Q: What does r2SCAN ΔSCF give for the La_Hf defect in zircon-type hafnium silicate (charge -1, atom: O with 1 Si at 1.60 Å, 1 Hf at 2.14 Å and 1 La at 2.31 Å, 2.3 Å from the defect) (remark: such values missed their lab check)?
A: The binding-energy shift of the O 1s photoemission peak from its position in the defect-free material is -0.72 eV, the initial-state contribution to the O 1s core-level shift relative to the perfect crystal is -0.79 eV and the final-state term of the O 1s CLS (referenced to the defect-free bulk) is 0.07 eV.

Q: What does LAK ΔSCF on r2SCAN geometries give for an O atom (neighbours Zn at 1.97 Å (which has 4 O), In at 2.20 Å (5 O), In at 2.27 Å (7 O), In at 2.37 Å (6 O); 2.76 Å from the defect) at an O vacancy (charge +2; the missing O was bonded to 3 In; nearest metals In at 2.1 Å, In at 2.6 Å, In at 3.4 Å, In at 3.5 Å and In at 3.5 Å) in a-In-Zn-O (cation ratio In:Zn = 2:1) (remark: not checked against measurements; a learned potential made the glass; without the cell's charged background, about 0.2 eV higher per unit of positive charge)?
A: The core-electron binding energy shift ΔCEBE of O 1s from the O mean in the defect-free film is 0.13 eV.

Task: estimate the HSE06 ΔSCF on r2SCAN geometries result for a random atom in amorphous indium gallium zinc oxide with an atomic ratio of In:Ga:Zn = 2:1:2 (defects: none) (remark: not checked against measurements; a learned potential made the glass).
Answer: mean O 1s binding-energy shift of the 4 sites coordinated by 2 Ga and 1 Zn, referenced to the mean for O in the defect-free film 0.18 eV, mean O 1s binding-energy shift of the 3 sites coordinated by 1 Ga and 3 Zn, referenced to the mean for O in the defect-free film 0.19 eV, mean O 1s binding-energy shift of the 5 sites coordinated by 2 In and 2 Zn, referenced to the mean for O in the defect-free film 0.00 eV, mean O 1s binding-energy shift of the 4 sites coordinated by 3 In and 1 Zn, referenced to the mean for O in the defect-free film -0.12 eV, mean O 1s core-level binding-energy shift over the 4 sites bonded to 1 In, 1 Ga and 1 Zn (relative to the O mean in the defect-free film) -0.14 eV and mean Zn 2p binding energy of 8 sites minus that of all Zn atoms in the defect-free film 0.02 eV

Q: What does PBEsol ΔSCF on r2SCAN geometries give for an O atom (bonded to 4 Hf at 2.16 to 2.37 Å; 4.4 Å into the amorphous HfO2 from the electrode's outer plane) in a stack of amorphous HfO2 between TiN(001) electrodes (remark: atoms' shifts narrowly missed their lab check; one small model of the interface; the stack has a lower, rebuilt form; the shift's zero is unsure by a few tenths of an eV)?
A: The O 1s peak shift toward higher binding energy from the average position in a-HfO2 at 3 to 5.5 Å from the metal surface is 0.37 eV, the O 1s binding energy shift due to initial-state effects, relative to the mean over O atoms in the amorphous HfO2 lying 3 to 5.5 Å from the metal is 0.40 eV and the screening contribution to the O 1s binding energy shift relative to the average at 3–5.5 Å from the metal in amorphous HfO2 is -0.03 eV.

Q: What does HSE06 ΔSCF on r2SCAN geometries give for an O atom (of a hydroxyl; neighbours Ga at 1.98 Å (which has 4 O), In at 2.32 Å (5 O); H at 0.962 Å; 0.96 Å from the defect) at interstitial H (charge -1; as a hydroxyl; nearest metals Ga at 2.6 Å, In at 2.9 Å, In at 3.0 Å, Ga at 3.8 Å and Zn at 3.8 Å) in low-density non-crystalline InGaZnO4 (mass density 4.75 g/cm³) (remark: a learned potential made the glass; metals trap two of the electrons, and in HSE06 such forms are almost never as stable as charge +1; without the cell's charged background, about 0.2 eV higher per unit of positive charge)?
A: The core-electron binding energy shift ΔCEBE of O 1s from the O mean in the defect-free film is 0.46 eV.

Q: What does r2SCAN ΔSCF on r2SCAN+rVV10 geometries give for an O atom (bonded to Mo) of intact adsorbed MoOCl4 on am-HfO2 with a surface OH concentration of 6.7 per nm² (areal coverage of 0.84 per square nanometer) (remark: not checked against measurements; one small patch, and a learned potential made the glass; at best metastable, as a reacted form is lower; a bond of the surface opens; less sure, as electrons probably drifted into a level that the hole pulls down)?
A: The O 1s binding energy shift relative to O bonded to Mo in gas-phase MoOCl4 is -2.84 eV and the screening contribution to the O 1s binding energy shift with respect to O bound to Mo in gaseous MoOCl4 is -1.35 eV.

Q: What does r2SCAN ΔSCF give for an O atom (neighbours Zn at 2.00 Å (which has 4 O), In at 2.17 Å (6 O), In at 2.17 Å (5 O), In at 2.20 Å (5 O); 2.75 Å from the defect) at an O vacancy (charge +2; the missing O was bonded to 3 In and 1 Zn; nearest metals In at 2.3 Å, In at 2.3 Å, Zn at 2.6 Å, In at 2.6 Å and In at 3.7 Å) in amorphous indium gallium zinc oxide with an atomic ratio of In:Ga:Zn = 5:1:3 (remark: not checked against measurements; a learned potential made the glass; without the cell's charged background, about 0.2 eV higher per unit of positive charge)?
A: The core-electron binding energy shift ΔCEBE of O 1s from the O mean in the defect-free film is 0.09 eV.

Q: What does r2SCAN ΔSCF on r2SCAN+rVV10 geometries give for an O atom (in CH3O2S; bonded to S, and to Ti of the surface; one of 2 alike) of reacted MeSO3H (split into CH3O2S (on Ti) and OH (on Ti)) on clean (100)-oriented TiN surface (areal coverage of 0.86 per square nanometer) (remark: not checked against measurements; other products may be lower)?
A: The core-level O 1s binding-energy shift (relative to O bonded to S in gaseous MeSO3H, after adding the adsorbate-free surface's work function) is -3.48 eV, the initial-state part of the O 1s shift (relative to O bonded to S in gaseous MeSO3H, after adding the adsorbate-free surface's work function) is -0.70 eV and the final-state (screening) part of the O 1s shift (relative to O bonded to S in gaseous MeSO3H, after adding the adsorbate-free surface's work function) is -2.78 eV.

Q: What does LAK ΔSCF on r2SCAN geometries give for an O atom (neighbours Ga at 1.88 Å (which has 4 O), Ga at 1.92 Å (4 O), Ga at 1.98 Å (4 O); 1.92 Å from the defect) at an O vacancy (charge +2; the missing O was bonded to 2 Ga and 2 Zn; nearest metals Ga at 1.8 Å, Ga at 2.4 Å, Zn at 2.5 Å, Zn at 2.8 Å and Zn at 2.8 Å) in a-Ga-Zn-O (cation ratio Ga:Zn = 1:1) (remark: not checked against measurements; a learned potential made the glass; includes a lasting rearrangement of the glass; without the cell's charged background, about 0.2 eV higher per unit of positive charge)?
A: The core-electron binding energy shift ΔCEBE of O 1s from the O mean in the defect-free film is 1.02 eV.

Q: What does HSE06 ΔSCF on r2SCAN geometries give for O on N's site next to O on N's site in wurtzite AlN (space group P63mc) (charge -2, atom: O with 3 Al at 1.74 to 1.87 Å, part of the defect) (remark: such values missed their lab check)?
A: The O 1s core-level shift with respect to O_N in the +1 charge state is -3.30 eV.

Task: estimate the r2SCAN ΔSCF result for the N_O–v_O complex in B4 zinc oxide (charge -1, atom: O with 4 Zn at 1.96 to 2.03 Å, 3.2 Å from the defect) (remark: such values missed their lab check).
Answer: binding-energy shift of the O 1s photoemission peak from its position in the defect-free material -0.63 eV, initial-state contribution to the O 1s core-level shift relative to the perfect crystal -0.52 eV and final-state term of the O 1s CLS (referenced to the defect-free bulk) -0.11 eV

Q: What does HSE06 ΔSCF on r2SCAN geometries give for an O atom (neighbours Ga at 1.83 Å (which has 4 O), Ga at 1.88 Å (4 O), Ga at 1.92 Å (5 O); 2.4 Å from the defect) at an O vacancy (charge 0; the missing O was bonded to 2 In and 2 Ga; nearest metals In at 1.9 Å, Ga at 2.2 Å, In at 2.3 Å, Ga at 2.4 Å and In at 2.9 Å) in amorphous indium gallium zinc oxide with an atomic ratio of In:Ga:Zn = 3:2:1 (remark: not checked against measurements; a learned potential made the glass)?
A: The core-electron binding energy shift ΔCEBE of O 1s from the O mean in the defect-free film is 0.83 eV.